Compound; Space group; Case; Theory; Total spin moment per cell [Bohr magnetons]; Highest spin magnetic moment among all atomic sites [Bohr magnetons]
rhombohedral BaTiO3; R3m; Mg substituting for Ti, 1 in 7; LAK; 2; 0.113